First-principles data

When the (010) surface of MgAgCl3 (P21/m) (13.0 Å film) is calculated with HISS, the electron affinity is 2.90 eV.
We ran HISS on La2Se3(1 1 0) (P2_1/m) (11.3-Å-thick slab) and found that its VBM depth below vacuum is 6.32 eV.
We ran r2SCAN on Ag2TlAsS4(0 1 0) (I222) (10.1-Å-thick slab) and found that its VBM depth below vacuum is 5.40 eV.
We ran r2SCAN+rVV10 on a 2D sheet of Bi2Sb4STe8 (Cm) (2-layer slab) and found that its theoretical Eg (direct) is 0.624 eV.
When MgHg3S3Se(11-20) (R3m) (4.2-Å-thick slab) is calculated with PBEsol, the surface energy σ is 0.25 J m-2.
We ran r2SCAN on Ta2Mo4RuIr (Pmmm) and found that its Debye temperature from elastic constants is 385.3 K.
We ran LDA on PdNiAuIn2 (P3m1) and found that its theoretical band gap is 0.00 eV.
We ran r2SCAN on NiAgSe3(0 1 0) (C2/m) (11.6-Å-thick slab) and found that its avg. NN distance rNN is 2.416 Å, its distance between the top and bottom atomic planes of the slab is 10.46 Å and its shortest interatomic distance is 2.301 Å.